DFT results

- (0001) CdI2-type PdTe₂ surface, sites: 1: RPA, on RPBE's structures ΔE_ads of OH at the RPA level 0.99 eV, ΔE_ads of OOH at the RPA level 4.27 eV, ΔΔE_ads(OH − OOH) at the RPA level -3.27 eV
- (0001) Cu2 Rh1 surface in P3̄m1, sites: 2: RPA, on RPBE's structures ΔE_ads of OH at the RPA level -0.34 eV
- PtGeBi in P2/m, (110) surface: RPA, on RPBE's structures ΔE_ads of OH at the RPA level -0.51 eV, adsorption energy ΔE_ads of O at the random-phase approximation (RPA) level -0.37 eV, RPA relative adsorption energy E_ad(O) − E_ad(OH) 0.14 eV
- (112̄0) Rh3 Sb1 Zn2 surface in P3̄m1: RPA, on RPBE's structures ΔE_ads of OH at the RPA level -0.03 eV, adsorption energy ΔE_ads of O at the random-phase approximation (RPA) level 0.84 eV, RPA relative adsorption energy E_ad(O) − E_ad(OH) 0.86 eV
- (0 1 0) B4 Ni1 Rh4 Y2 surface in Fmmm: RPA, on RPBE's structures ΔE_ads of OH at the RPA level -2.11 eV, adsorption energy ΔE_ads of O at the random-phase approximation (RPA) level -2.63 eV, RPA relative adsorption energy E_ad(O) − E_ad(OH) -0.52 eV